DFT results

According to DFT-r2SCAN, Ge-doped Si(001) with −1.5% applied strain in H ambient (Δμ_H = −0.15 eV) has an E$_{surf}$ of 0.454 J/m2, a clearing chemical potential of -1.05 eV, an absolute chemical potential offset from the nearest phase boundary of 0.0081 eV and an energy change upon segregation ΔE$_{seg}$ of -0.0203 eV.